{"formula": "TiTaGe2", "sg": "Pmm2", "case": "cell parameters taken from TiTaSi2", "xc": "r2SCAN", "electronic density of states near the Fermi level (within about 0.2 eV) [states/eV per atom]": 0.472, "avg. Fermi velocity vF [10⁵ m/s]": 5.793}
{"formula": "ZrTa", "sg": "P-3m1", "xc": "PBE+D3(BJ)-ATM+SOC", "electronic density of states near the Fermi level (within about 0.2 eV) [states/eV per atom]": 1.543, "avg. Fermi velocity vF [10⁵ m/s]": 2.683}